* InF3(11-20) surface in #167, 13.5 Å thick film: LDA IP 9.72 eV